DFT results

Compound & Space group & Case & Method & Result \\
\hline
Hg1 Mo1 Ni2 & P4/mmm & - & PBEsol+DMFT & calculated energy band gap 0.0 eV \\
As1 Au1 Te1(001) & C2/m & 11.8 Å film & PET-MAD-S 1.6 (machine-learned potential) & surface energy σ 0.3 J m⁻² \\